Relaxed structures from a DFT study of Zn on Si's site near the interface of amorphous SiO2 on amorphous InGaZnO4 (model 2)

They can include metastable forms and reference structures, such as a clean host or a free molecule. Learned potentials proposed many of the starting structures, and made any amorphous part.

A periodic cell (Ga40In40O300Si69Zn41), relaxed in HSE06:
490
Lattice="11 11 0 -11 11 0 0 0 26.7144" pbc="T T T"
In -2.695 16.674 0.036
In -2.622 5.691 0.064
In -0.016 9.025 0.051
O 3.504 9.056 0.11
O -4.063 12.382 0.107
O 6.93 12.418 0.145
In -0.028 20.04 0.085
O -7.464 9.036 0.177
Zn -1.997 12.134 0.19
Zn 8.984 12.148 0.255
O -3.774 3.905 0.542
O -3.789 14.877 0.52
Zn -0.322 14.512 0.609
Zn -0.29 3.497 0.684
O -4.262 6.866 0.714
O 6.707 6.864 0.74
O -4.186 9.43 0.887
O 6.813 9.436 0.904
Zn -5.138 11.085 0.937
Zn 5.864 11.094 0.932
O -1.255 10.539 0.963
O 9.723 10.547 1.01
Ga 2.529 10.531 1.094
Zn 2.667 7.579 1.23
Ga -8.456 10.486 1.194
Zn 2.658 18.544 1.248
O -1.248 7.834 1.308
O -1.231 18.856 1.358
O 3.966 6.27 1.716
O -1.524 13.378 1.732
Zn 2.311 13.586 1.717
O 3.982 17.248 1.716
O -1.517 2.385 1.802
Zn 2.344 2.539 1.796
O 1.445 9.18 1.801
O -6.766 11.015 1.834
O 4.219 11.009 1.792
O 1.45 20.141 1.864
O 0.953 15.074 2.014
O -1.966 16.323 2.048
O 0.996 4.054 2.08
O -1.933 5.321 2.072
O 1.623 11.861 2.143
In -2.495 9.23 2.248
O -9.367 11.832 2.225
Zn -0.29 6.554 2.341
In 8.498 9.23 2.282
Zn -0.278 17.528 2.323
Zn -0.45 11.749 2.416
Zn -0.454 0.735 2.469
In -3.114 3.431 2.61
In -5.247 6.655 2.574
In 5.731 6.651 2.601
In -3.106 14.423 2.59
O 1.492 6.841 2.941
O 3.48 14.335 2.988
O -7.469 14.354 2.999
O 1.502 17.807 2.962
In 2.845 5.266 3.196
In 2.877 16.267 3.226
O -3.526 7.64 3.439
O -4.395 13.018 3.396
O 6.592 13.025 3.403
O 7.461 7.639 3.455
Ga -6.436 10.267 3.515
Ga 4.55 10.268 3.477
O -2.066 10.811 3.52
O -4.239 5.076 3.641
Ga 1.628 8.597 3.631
O 8.919 10.81 3.557
O -4.245 16.07 3.645
O 3.523 8.763 3.719
Ga 1.628 19.569 3.674
Ga -2.499 5.984 3.814
O -7.472 8.767 3.755
O -4.637 10.191 3.782
O 6.347 10.198 3.769
In 0.089 14.631 3.834
Ga -2.505 16.981 3.795
In 0.077 3.615 3.873
Zn -6.188 13.402 4.049
Zn 4.791 13.405 4.023
Zn 1.906 11.832 4.248
O 0.153 12.652 4.217
O 0.138 1.641 4.266
Zn -9.101 11.818 4.323
O -1.854 4.067 4.399
O 4.438 6.264 4.422
O -0.927 6.716 4.416
Ga -3.629 11.664 4.418
Ga 7.351 11.669 4.43
O -1.848 15.051 4.371
O 4.455 17.275 4.423
O -0.925 17.693 4.405
O -7.138 11.628 4.539
O 3.848 11.628 4.504
O 0.916 10.017 4.612
O 0.908 21 4.647
O 1.542 4.665 5.102
Zn -4.101 8.679 5.116
Zn 6.877 8.687 5.117
Zn -0.908 11.107 5.133
O 1.543 15.654 5.094
Zn 10.068 11.091 5.173
Ga -5.265 16.15 5.331
Ga 5.739 16.153 5.328
Ga -7.275 7.724 5.469
Ga 3.708 7.723 5.452
O 1.78 7.794 5.543
O -2.374 12.34 5.641
O -6.432 14.668 5.614
O 4.559 14.674 5.585
O 1.791 18.776 5.56
O 8.606 12.344 5.658
O -5.959 9.015 5.982
O 5.017 9.019 5.961
Ga 2.77 3.641 6.148
In 0.248 6.359 6.115
O -4.352 6.729 6.127
O 6.628 6.724 6.14
O -2.681 9.57 6.104
O 8.307 9.565 6.104
Ga 2.768 14.633 6.143
In 0.245 17.35 6.109
O -4.824 11.968 6.265
O 6.155 11.966 6.259
O -8.673 12.839 6.279
O 2.349 12.827 6.281
In -1.992 3.243 6.404
O -3.958 4.228 6.408
In -1.984 14.244 6.386
O -3.947 15.226 6.401
Ga 1.093 9.497 6.461
In -6.668 11.056 6.54
In 4.298 11.075 6.521
Ga 1.094 20.497 6.486
O -0.004 10.988 6.914
O -0.008 21.987 6.944
O 3.941 6.699 7.034
O 3.967 17.691 7.043
O -1.449 5.317 7.094
O -1.45 16.312 7.088
Ga -3.26 5.797 7.315
O -8.298 9.89 7.278
O 2.689 9.899 7.271
Zn -3.134 11.391 7.287
Zn 7.841 11.386 7.294
Zn -4.841 13.699 7.277
Zn 6.15 13.696 7.275
Ga -3.264 16.794 7.316
Ga 0.873 1.512 7.421
O -0.152 3.027 7.406
Ga 0.88 12.506 7.408
O -0.138 14.026 7.379
O -0.132 19.338 7.449
Zn -5.434 7.744 7.501
Zn 5.54 7.752 7.489
O -0.124 8.344 7.453
Ga -1.945 8.843 7.58
Ga -1.956 19.839 7.58
O 2.805 4.13 7.907
O 2.81 15.132 7.898
O -2.948 13.279 8.135
O 8.04 13.279 8.14
O 1.051 6.111 8.176
O 1.052 17.105 8.169
O -2.788 7.4 8.335
O -2.784 18.391 8.336
Ga 2.952 5.965 8.367
Ga 2.953 16.966 8.364
Zn -0.064 4.542 8.619
O -6.597 11.631 8.602
O 4.395 11.64 8.593
Zn -0.069 15.534 8.603
O -2.624 10.121 8.789
O 8.36 10.119 8.783
Zn -7.681 13.516 8.883
Zn 3.313 13.519 8.88
O 5.416 8.782 9.031
O -5.593 14.083 9.01
O 5.399 14.087 9.006
O -3.829 5.271 9.057
O -5.576 8.757 9.055
O -9.366 12.474 9.098
O 1.63 12.474 9.09
O -3.819 16.262 9.061
Ga 0.645 7.83 9.236
In -7.451 9.713 9.183
In 3.534 9.725 9.174
Ga 0.647 18.827 9.226
O 2.553 18.756 9.547
O 2.553 7.76 9.556
Ga -2.397 2.709 9.812
O 4.166 5.782 9.801
Ga -2.314 6.197 9.813
Ga -2.402 13.704 9.817
O 4.149 16.773 9.814
Ga -2.303 17.192 9.81
Ga -5.354 15.671 9.915
Ga 5.638 15.673 9.91
Zn -1.182 10.584 10.043
Zn 9.811 10.581 10.018
O -1.522 4.401 10.134
O 0.477 9.57 10.08
O -1.514 15.396 10.133
O 0.474 20.576 10.053
O -1.053 1.514 10.206
O -0.699 7.082 10.232
O -1.049 12.516 10.194
O -0.689 18.082 10.228
In -3.967 8.99 10.289
In 7.003 8.975 10.299
In -5.705 12.375 10.402
In 5.286 12.376 10.396
Ga 0.681 12.993 10.546
Ga 0.678 1.997 10.551
O 1.036 3.799 10.889
O 3.7 13.65 10.856
O -7.293 13.651 10.856
O 1.039 14.789 10.907
Ga 3.676 7.093 11.127
O -7.53 10.564 11.063
O 3.449 10.575 11.053
O -3.646 13.168 11.114
O 7.351 13.17 11.096
Ga 3.666 18.085 11.138
O -3.152 7.155 11.163
O -3.132 18.153 11.163
O -4.91 10.66 11.279
O 6.078 10.665 11.286
O -2.292 9.75 11.536
O 8.696 9.751 11.515
Ga 2.736 3.903 11.677
In -9.448 10.121 11.738
Ga 2.74 14.901 11.69
O -5.067 15.772 11.742
O 5.918 15.765 11.737
O 5.293 7.897 11.819
In 1.55 10.107 11.772
Zn -0.423 4.685 11.918
O -5.74 7.878 11.876
Zn -0.424 15.68 11.922
O 0.933 1.113 12.13
O 0.907 12.097 12.126
O 2.982 5.682 12.22
In -1.365 7.956 12.236
O 2.981 16.678 12.246
In -1.349 18.971 12.222
O 2.704 8.262 12.297
O 2.672 19.263 12.277
In 7.622 11.42 12.418
In -3.404 11.401 12.458
In 4.383 9.658 12.717
Zn -4.078 14.41 12.678
Zn 6.911 14.405 12.667
In -4.313 17.451 12.746
O -0.239 6.325 12.834
In -4.345 6.442 12.751
In -6.634 9.645 12.757
O -0.246 17.325 12.828
Zn 1.429 7.092 13.218
Zn 1.438 18.054 13.177
O 0.311 9.033 13.341
O 0.29 20.092 13.289
O 2.62 3.44 13.455
O -2.921 4.717 13.547
O 6.205 12.833 13.478
O -4.803 12.861 13.517
O 2.611 14.427 13.463
O -0.656 3.437 13.611
O -0.666 14.458 13.63
O -2.937 15.726 13.594
O -2.881 7.611 13.795
O -8.551 10.478 13.799
O 2.429 10.481 13.815
O -2.818 18.588 13.813
In 0.989 2.131 13.916
O -2.07 11.641 13.897
O 8.933 11.628 13.882
In 0.961 13.117 13.901
O -5.377 10.491 14.135
In 3.472 5.14 14.227
O 5.546 10.488 14.16
O 5.242 6.351 14.329
In 3.454 16.109 14.269
O -5.734 6.239 14.404
Si 1.14 9.846 14.518
Si -9.868 9.868 14.472
Si -1.827 4.065 14.573
Si -1.824 15.084 14.608
Si 5.61 11.991 14.736
Si -5.362 11.981 14.762
O -10.821 11.095 14.992
O 0.155 11.051 15.011
O 2.195 6.529 15.108
O 2.147 17.516 15.08
Si -1.48 10.926 15.179
Si 9.542 10.94 15.164
O 4.183 12.59 15.221
Si -2.887 8.097 15.335
O -6.82 12.478 15.275
Si -2.819 19.101 15.345
O -2.676 2.988 15.443
O -1.984 9.419 15.395
O 9.097 9.415 15.391
O -2.657 14.004 15.49
O -7.005 8.254 15.581
O -1.134 4.987 15.73
Si -5.722 7.272 15.686
Si 5.339 7.322 15.654
O -4.456 8.232 15.741
O 4.031 8.259 15.717
O 6.607 8.282 15.704
O 1.658 13.465 15.74
O 1.411 19.926 15.748
O 1.712 2.478 15.759
O 1.451 8.923 15.803
O -1.131 16.012 15.768
O 6.604 12.103 16.023
O -6.976 14.987 16.026
Si 2.5 18.784 16.039
Si 2.528 7.771 16.119
O -4.382 12.122 16.058
Si -7.76 13.443 16.137
Si 3.186 13.453 16.128
O 3.87 15.038 16.154
O -2.34 7.106 16.453
O -1.811 11.733 16.527
O 9.188 11.742 16.51
Si -2.996 12.817 16.523
Si 7.981 12.809 16.486
O -2.284 18.147 16.515
O 5.341 6.223 16.839
O -5.904 6.268 16.944
Si -1.63 5.8 17.042
Si -1.597 16.819 17.095
Si -6.185 15.772 17.265
Si 4.677 15.783 17.413
O 2.559 18.541 17.617
O 2.561 7.484 17.695
O 3.228 13.016 17.666
O -7.712 13.101 17.712
O -4.999 14.875 17.796
O 5.957 14.922 17.776
O -2.673 4.962 17.947
O -0.47 6.283 18.039
O -3.015 13.357 18.048
O 7.93 13.351 18.005
O -2.646 15.988 18.002
O -0.419 17.26 18.114
O 3.723 4.981 18.388
O 0.769 11.914 18.378
Si -3.602 3.781 18.503
Si -3.56 14.783 18.541
O 0.818 1.235 18.656
O 3.715 15.856 18.679
Si 2.091 12.806 18.785
Si -8.714 12.914 18.951
O -1.219 10.031 19.129
Si 2.62 18.944 19.179
Si 2.4 7.853 19.265
O 9.958 10.017 19.267
O 1.514 14.221 19.308
O -8.002 9.485 19.438
O 1.936 3.462 19.549
Si -0.146 11.199 19.519
Si -0.357 6.743 19.609
O 0.856 7.818 19.642
O 3.044 9.292 19.621
Si -0.086 0.302 19.682
Si -0.115 17.612 19.674
O 1.194 18.538 19.782
O 2.966 11.997 19.883
Si 3.735 5.268 19.958
O -7.863 12.047 19.993
O 3.73 18.098 19.97
O -3.706 3.802 20.106
O -1.601 7.65 20.141
O -3.729 14.839 20.138
O 3.102 6.712 20.18
Si 3.843 16.509 20.163
O -1.257 18.568 20.337
Si -1.845 9.207 20.417
O -1.025 12.291 20.362
O -1.086 1.282 20.514
O 2.897 3.931 20.53
O -0.187 5.494 20.542
Si -8.367 10.613 20.547
O 0.959 10.562 20.535
Si 2.562 10.567 20.514
O 0.128 16.195 20.451
Si -1.65 20.129 20.54
O -9.963 10.643 20.638
O 5.156 5.263 20.674
Si 1.29 15.069 20.663
O -3.413 9.32 20.839
O 5.272 16.275 20.803
O 7.749 9.147 20.884
O 2.656 15.864 21.035
Zn 0.449 3.931 21.052
Si -4.6 15.474 21.349
Si 6.488 15.405 21.376
O -1.225 10.08 21.699
O 9.858 10.033 21.835
Si -1.586 11.7 21.774
O 1.026 13.964 21.811
O 1.044 2.442 21.878
Si 9.377 11.621 21.912
O -7.791 10.385 22.006
O 3.158 10.536 21.989
O 7.758 11.557 21.951
O -3.201 11.687 21.967
O -3.582 5.37 22.235
O 5.642 9.883 22.246
Si 7.238 10.016 22.188
Si -3.738 10.147 22.217
O 5.843 14.211 22.247
O -3.71 16.494 22.198
O -5.251 14.325 22.266
O -5.313 9.988 22.405
O -0.903 12.56 22.947
Si 4.398 10.589 22.995
Si -6.617 10.638 23.065
O -1.025 1.431 23.161
Si 0.503 13.325 23.19
Si 0.477 2.08 23.3
O -2.161 7.35 23.33
O -1.321 4.917 23.409
O 4.883 12.066 23.423
O -6.255 12.17 23.371
O -1.424 15.956 23.389
O -2.191 18.363 23.355
Si -2.681 5.819 23.494
Si -2.784 16.854 23.481
O -3.073 9.722 23.637
Si 5.295 13.604 23.62
Si -5.784 13.677 23.625
O 7.825 9.668 23.667
O 1.423 12.277 24.03
O -9.633 12.058 24.186
O 3.941 14.344 24.173
O -7.113 14.41 24.236
O 0.48 14.527 24.249
O 0.51 3.386 24.26
O 0.971 5.914 24.314
Si -2.105 8.621 24.333
O 3.904 9.83 24.317
O 0.88 17.049 24.29
O -7.085 9.954 24.438
Si -2.144 19.624 24.371
Si -0.187 4.797 24.531
Si -0.265 15.918 24.494
O -4.607 13.807 24.741
O 3.228 7.284 24.831
O -0.669 9.101 24.82
O 6.442 13.811 24.755
O 3.169 18.398 24.788
O -3.401 5.584 24.889
O -3.515 16.597 24.865
O -0.723 20.141 24.856
Si 2.055 6.335 25.434
Si 3.998 8.617 25.361
Si -7.008 8.665 25.397
Si 2.025 17.406 25.378
O -5.436 8.281 25.462
O 5.578 8.291 25.472
O -2.848 8.165 25.731
Si 1.212 12.302 25.652
Si 3.452 14.55 25.697
Si 1.194 1.217 25.784
Si 3.426 3.502 25.778
O -2.851 19.124 25.774
O 2.759 15.996 25.863
O 2.73 4.934 26.021
O -0.827 15.916 26.033
O -0.766 4.848 26.062
O 1.547 10.844 26.248
O -0.218 12.842 26.174
O -0.213 1.814 26.289
O -8.63 13.328 26.331
O 2.365 13.411 26.261
O -9.498 10.759 26.392
Si -4.673 13.845 26.363
Si 6.34 13.885 26.374
Si -4.246 8.209 26.519
O 1.295 7.144 26.602
Si 6.744 8.208 26.551
O 1.294 18.152 26.607
O -6.263 14.13 26.694
O 4.744 14.206 26.656

A periodic cell (Ga40In40O300Si69Zn41, charge -1, net moment 1 μB), relaxed in HSE06:
490
Lattice="11 11 0 -11 11 0 0 0 26.7144" pbc="T T T"
In -2.604 5.663 0.043
In -2.682 16.667 0.037
In 0.001 9.023 0.055
O -7.453 9.073 0.133
O 3.516 9.057 0.114
O -4.052 12.375 0.112
In -0.001 20.053 0.102
Zn -1.99 12.133 0.192
Zn 9.003 12.152 0.239
O 6.942 12.409 0.156
O -3.785 14.868 0.522
O -3.773 3.899 0.554
Zn -0.304 14.505 0.617
Zn -0.273 3.497 0.651
O -4.238 6.85 0.717
O 6.705 6.853 0.741
O -4.183 9.412 0.906
O 6.816 9.424 0.919
Zn -5.131 11.068 0.918
Zn 5.872 11.082 0.929
O -1.245 10.542 0.968
O 9.732 10.557 1.02
Ga 2.542 10.526 1.1
Zn 2.675 7.569 1.219
Ga -8.444 10.516 1.168
Zn 2.696 18.578 1.234
O -1.217 7.843 1.327
O -1.2 18.874 1.385
O 3.975 6.269 1.722
O -1.512 13.379 1.738
Zn 2.329 13.582 1.722
O 3.999 17.271 1.715
O -1.497 2.395 1.797
Zn 2.351 2.559 1.759
O 1.463 9.175 1.808
O -6.753 11.019 1.827
O 4.23 11.012 1.799
O 1.487 20.156 1.855
O 0.971 15.073 2.022
O -1.955 16.327 2.044
O 0.999 4.069 2.063
O -1.92 5.322 2.065
O 1.636 11.861 2.15
In -2.479 9.228 2.249
O -9.353 11.85 2.219
Zn -0.268 6.54 2.332
In 8.511 9.238 2.287
Zn -0.259 17.527 2.325
Zn -0.442 11.749 2.418
Zn -0.442 0.747 2.46
In -3.1 3.428 2.611
In -5.226 6.655 2.573
In 5.739 6.659 2.603
In -3.1 14.424 2.585
O 1.507 6.839 2.948
O -7.476 14.349 3
O 3.502 14.348 2.981
O 1.517 17.817 2.962
In 2.856 5.267 3.201
In 2.888 16.277 3.213
O -3.511 7.641 3.444
O -4.389 13.024 3.4
O 6.602 13.03 3.414
O 7.469 7.643 3.459
Ga -6.429 10.272 3.508
Ga 4.558 10.274 3.484
O -2.058 10.813 3.52
O -4.226 5.077 3.644
Ga 1.642 8.594 3.636
O 8.922 10.818 3.565
O -4.237 16.075 3.642
O 3.536 8.768 3.736
Ga 1.644 19.578 3.666
Ga -2.484 5.984 3.808
O -7.458 8.77 3.757
O -4.631 10.192 3.786
O 6.352 10.202 3.785
In 0.1 14.63 3.839
Ga -2.497 16.986 3.789
In 0.084 3.619 3.853
Zn -6.187 13.403 4.043
Zn 4.799 13.411 4.03
O 0.163 12.651 4.223
O 0.146 1.647 4.262
Zn -9.089 11.828 4.307
Zn 1.913 11.827 4.252
O -1.844 4.069 4.398
O 4.444 6.269 4.43
O -0.913 6.711 4.415
Ga -3.621 11.664 4.411
Ga 7.358 11.673 4.439
O -1.84 15.051 4.364
O 4.465 17.276 4.423
O -0.916 17.69 4.404
O -7.13 11.629 4.538
O 3.854 11.634 4.512
O 0.927 10.014 4.617
O 0.919 21.005 4.639
O 1.544 4.666 5.098
Zn -4.098 8.678 5.117
Zn 6.88 8.688 5.125
Zn -0.904 11.101 5.136
O 1.552 15.657 5.095
Zn 10.078 11.107 5.167
Ga -5.257 16.153 5.327
Ga 5.749 16.157 5.329
Ga -7.269 7.725 5.469
Ga 3.719 7.726 5.468
O 1.791 7.793 5.552
O -2.369 12.339 5.637
O -6.427 14.671 5.61
O 4.567 14.679 5.591
O 1.797 18.782 5.559
O 8.612 12.351 5.668
O -5.953 9.016 5.988
O 5.026 9.023 5.985
Ga 2.774 3.647 6.144
In 0.253 6.359 6.118
O -4.349 6.733 6.136
O 6.633 6.73 6.139
O -2.669 9.567 6.091
O 8.303 9.574 6.114
Ga 2.777 14.642 6.149
In 0.253 17.355 6.107
O -4.823 11.971 6.265
O 6.157 11.973 6.271
O -8.667 12.846 6.271
O 2.362 12.833 6.29
In -1.985 3.253 6.407
O -3.953 4.234 6.415
In -1.98 14.246 6.375
O -3.943 15.23 6.394
Ga 1.103 9.497 6.467
In -6.665 11.055 6.542
In 4.3 11.08 6.534
Ga 1.099 20.5 6.479
O 0.007 10.992 6.915
O -0.001 21.992 6.935
O 3.964 17.692 7.044
O -1.448 5.324 7.102
O 3.951 6.704 7.052
O -1.447 16.314 7.08
Ga -3.258 5.804 7.326
O -8.296 9.892 7.277
O 2.697 9.897 7.285
Zn -3.137 11.397 7.28
Zn 7.847 11.396 7.302
Zn -4.842 13.704 7.268
Zn 6.154 13.704 7.286
Ga -3.258 16.797 7.312
Ga 0.879 1.519 7.41
O -0.145 3.036 7.408
O -0.126 8.342 7.444
Ga 0.887 12.512 7.409
O -0.134 14.03 7.375
O -0.13 19.342 7.444
Zn -5.437 7.744 7.506
Zn 5.555 7.752 7.505
Ga -1.946 8.845 7.574
Ga -1.95 19.845 7.583
O 2.808 4.14 7.902
O 2.813 15.141 7.904
O -2.945 13.291 8.115
O 8.038 13.29 8.144
O 1.051 6.116 8.181
O 1.046 17.109 8.169
O -2.791 7.411 8.346
O -2.783 18.395 8.331
Ga 2.952 5.974 8.38
Ga 2.951 16.977 8.373
Zn -0.057 4.543 8.637
O -6.594 11.625 8.606
O 4.403 11.632 8.612
Zn -0.077 15.542 8.598
O -2.629 10.132 8.77
O 8.367 10.123 8.792
Zn -7.676 13.527 8.88
Zn 3.321 13.529 8.886
O -5.602 14.082 8.999
O 5.401 14.091 9.02
O -3.83 5.285 9.069
O -5.586 8.748 9.065
O 5.418 8.748 9.071
O -9.355 12.479 9.084
O 1.637 12.485 9.091
O -3.831 16.272 9.053
Ga 0.645 7.835 9.233
In -7.461 9.713 9.188
In 3.548 9.717 9.194
Ga 0.639 18.83 9.229
O 2.547 18.749 9.545
O 2.553 7.757 9.57
Ga -2.406 2.717 9.821
O 4.14 5.768 9.831
Ga -2.314 6.211 9.829
Ga -2.398 13.714 9.793
O 4.151 16.775 9.82
Ga -2.32 17.203 9.817
Ga -5.365 15.669 9.905
Ga 5.643 15.678 9.927
O 0.492 9.595 10.027
Zn -1.176 10.59 10.008
Zn 9.815 10.588 10.038
O 0.481 20.585 10.038
O -1.53 4.413 10.143
O -1.52 15.406 10.122
O -1.051 1.524 10.175
O -0.701 7.105 10.236
O -1.047 12.524 10.174
O -0.709 18.099 10.232
In -3.972 8.991 10.288
In 7.025 8.998 10.303
In -5.718 12.373 10.413
In 5.283 12.378 10.418
Ga 0.679 2.005 10.527
Ga 0.678 13.009 10.54
O 1.028 3.813 10.863
O 3.693 13.65 10.861
O -7.299 13.665 10.856
O 1.035 14.803 10.906
O -7.545 10.565 11.067
O 3.468 10.554 11.083
O -3.639 13.167 11.075
O 7.353 13.184 11.113
Ga 3.67 18.079 11.148
Ga 3.659 7.086 11.164
O -3.151 7.164 11.186
O -3.165 18.158 11.168
O -4.912 10.657 11.278
O 6.091 10.668 11.284
O -2.29 9.759 11.5
O 8.703 9.755 11.535
Ga 2.726 3.923 11.671
In -9.464 10.107 11.745
In 1.538 10.123 11.738
Ga 2.735 14.903 11.695
O -5.067 15.756 11.723
O 5.929 15.78 11.752
Zn -0.435 4.686 11.923
O -5.744 7.875 11.893
O 5.247 7.875 11.912
Zn -0.443 15.669 11.926
O 0.894 1.098 12.097
O 0.899 12.114 12.117
In -1.379 18.953 12.247
O 2.978 5.683 12.27
In -1.37 7.979 12.256
O 2.649 8.267 12.305
O 2.985 16.674 12.254
O 2.66 19.254 12.272
In -3.37 11.415 12.41
In 7.603 11.421 12.443
Zn -4.068 14.403 12.652
Zn 6.927 14.422 12.688
O -0.255 6.334 12.835
In -4.335 6.455 12.786
In -6.657 9.639 12.761
In 4.333 9.633 12.802
O -0.26 17.311 12.83
In -4.35 17.424 12.759
Zn 1.448 7.014 13.192
Zn 1.429 18.036 13.178
O 0.241 9.128 13.27
O 0.263 20.055 13.281
O 2.534 3.434 13.427
O -4.771 12.819 13.436
O 6.179 12.86 13.484
O 2.625 14.418 13.465
O -2.909 15.723 13.53
O -0.694 3.474 13.603
O -2.945 4.754 13.597
O -0.661 14.443 13.633
O -2.867 7.629 13.84
O -8.605 10.463 13.797
O 2.389 10.523 13.799
O -2.869 18.559 13.823
In 0.908 2.108 13.876
O -2.086 11.607 13.899
O 8.936 11.713 13.87
In 0.972 13.113 13.908
O -5.473 10.499 14.167
O 5.579 10.502 14.166
In 3.423 5.03 14.322
In 3.472 16.097 14.277
O 5.271 6.13 14.403
O -5.734 6.25 14.428
Si 1.081 9.882 14.467
Si 1.088 20.836 14.477
Si -1.826 4.111 14.609
Si -1.839 15.073 14.587
Si -5.415 12.019 14.701
Si 5.609 12.01 14.747
O -10.882 11.041 14.988
O 0.127 11.076 15.047
O 2.154 6.488 15.094
O -6.846 12.679 15.062
O 2.149 17.493 15.063
Si -1.514 10.941 15.211
Si 9.484 10.959 15.154
O 4.159 12.556 15.23
O 8.914 9.473 15.323
Si -2.875 8.094 15.391
O -2.721 13.996 15.417
Si -2.858 19.073 15.355
O -2.662 3.032 15.488
O 4.028 8.221 15.452
O -1.985 9.427 15.461
O -7.027 8.251 15.606
O 1.607 2.427 15.701
Si 5.265 7.185 15.666
Si -5.736 7.281 15.714
O 1.411 8.898 15.689
O 1.662 13.494 15.745
O 1.376 19.88 15.736
O -1.103 5.032 15.751
O 6.578 8.074 15.801
O -4.451 8.217 15.783
O -1.18 15.978 15.779
Si 2.537 7.796 15.988
O -4.467 12.162 16.02
O 6.591 12.161 16.035
Si 2.478 18.755 16.044
Si -7.87 13.346 16.109
Si 3.189 13.448 16.138
O 3.735 3.967 16.249
O 3.914 15.013 16.16
O -2.312 7.115 16.52
O 9.155 11.746 16.51
O -1.892 11.771 16.535
Si 7.98 12.842 16.514
Si -3.084 12.854 16.492
O -2.129 18.217 16.492
O 4.966 6.216 16.919
O -5.945 6.28 16.968
Si -1.541 5.83 17.1
Si -1.655 16.806 17.093
Si 4.714 15.772 17.42
Si 4.514 4.769 17.484
O -7.794 12.59 17.503
O 2.666 7.674 17.568
O 2.497 18.465 17.611
O 3.212 13.002 17.674
O 6.059 15.002 17.742
O -5.201 14.916 17.863
O -2.869 16.075 17.872
O -2.538 4.965 18.032
O -3.138 13.448 17.991
O 7.94 13.361 18.037
O -0.364 6.346 18.073
O -0.516 17.098 18.2
O -10.242 11.563 18.36
O 0.782 11.899 18.401
Si -3.534 3.812 18.53
Si -3.719 14.857 18.501
Si -8.98 12.633 18.639
O 3.576 4.961 18.749
O 3.762 15.758 18.695
O 1.454 3.074 18.842
Si 2.055 12.872 18.784
Si 2.646 8.13 19.115
O -1.126 9.948 19.199
O 1.418 14.279 19.241
Si 2.551 18.878 19.178
O -1.144 20.69 19.281
O -8.019 9.396 19.432
O 3.07 9.665 19.372
Si -0.043 6.771 19.624
O 1.155 7.85 19.619
Si 10.877 10.953 19.568
Si -0.116 11.182 19.555
Si -0.175 17.506 19.738
O 1.114 18.465 19.763
O -8.098 11.995 19.863
O 3.695 7.258 19.953
O 2.914 12.231 20
O 3.651 18.011 19.962
O -3.698 3.831 20.125
O -3.774 14.923 20.105
Si 3.723 5.67 20.209
Si 3.831 16.439 20.171
O -1.282 7.589 20.306
O 9.945 12.04 20.355
O -1.047 12.257 20.359
O 0.296 5.49 20.531
Si -1.695 9.124 20.519
Si -8.441 10.569 20.491
Si 2.598 10.734 20.503
O -1.332 18.369 20.474
Zn 1.208 3.776 20.565
O -10.029 10.403 20.642
O 1.001 10.624 20.602
O 0.11 16.13 20.558
Si -1.719 19.935 20.629
Si 1.274 15.013 20.676
O 5.163 5.366 20.827
O 5.258 16.27 20.833
O -3.279 9.162 20.899
O 7.691 9.001 20.988
O 2.664 15.76 21.042
O 2.553 5.152 21.195
Si 6.494 15.423 21.394
Si -4.599 15.512 21.374
O 1.253 2.381 21.806
O -1.151 10.072 21.773
Si 9.442 11.527 21.814
Si -1.588 11.674 21.782
O 1.028 13.869 21.788
O 9.82 9.9 21.864
O -7.766 10.429 21.928
O 3.231 10.55 21.946
O 7.812 11.494 21.913
O -3.204 11.606 21.915
O -3.604 5.422 22.242
Si 7.267 9.983 22.237
Si -3.716 10.064 22.201
O -3.653 16.481 22.22
O -5.298 9.906 22.321
O 5.671 9.879 22.314
O 5.874 14.213 22.266
O -5.201 14.307 22.259
O -0.928 1.407 22.993
Si -6.587 10.607 22.982
Si 4.42 10.598 23.012
O -0.942 12.569 22.954
Si 0.568 2.08 23.163
Si 0.49 13.292 23.187
O -2.152 7.368 23.348
O -6.152 12.114 23.339
O -1.348 4.932 23.395
O -1.392 15.958 23.409
O -2.165 18.368 23.392
Si -2.686 5.839 23.5
O 4.889 12.076 23.451
Si -2.75 16.855 23.499
Si -5.744 13.637 23.602
Si 5.313 13.611 23.633
O -3.085 9.721 23.662
O 7.834 9.679 23.738
O 1.398 12.237 24.032
O 0.509 3.366 24.168
O -9.619 12.058 24.153
O -7.089 14.34 24.213
O 3.959 14.356 24.184
O 0.508 14.512 24.228
O 0.966 5.912 24.308
O 3.882 9.84 24.32
O 0.915 17.032 24.307
Si -2.095 8.634 24.353
O -7.062 9.906 24.351
Si -2.123 19.629 24.406
Si -0.178 4.77 24.467
Si -0.231 15.903 24.503
O -4.583 13.792 24.739
O 3.232 7.291 24.831
O -0.662 9.129 24.831
O 6.457 13.815 24.772
O 3.205 18.369 24.801
O -3.422 5.609 24.891
O -3.493 16.591 24.877
O -0.702 20.142 24.888
Si 2.059 6.323 25.412
Si 4.002 8.621 25.359
Si -6.984 8.664 25.364
Si 2.052 17.394 25.398
O -5.412 8.282 25.466
O 5.587 8.306 25.474
Si 1.182 1.229 25.733
Si 3.438 3.482 25.744
Si 1.211 12.286 25.654
Si 3.462 14.536 25.707
O -2.821 8.172 25.757
O -2.831 19.111 25.807
O 2.77 15.979 25.896
O -0.761 4.814 26.015
O 2.762 4.926 25.978
O -0.798 15.901 26.042
O -0.213 12.84 26.177
O -0.222 1.82 26.259
O 1.545 10.833 26.262
O -8.64 13.337 26.313
O 2.372 13.391 26.254
O -9.506 10.782 26.382
Si -4.666 13.836 26.357
Si 6.346 13.873 26.388
Si -4.229 8.196 26.528
O 1.309 7.126 26.599
Si 6.75 8.201 26.557
O 1.321 18.151 26.62
O -6.259 14.114 26.681
O 4.747 14.179 26.671
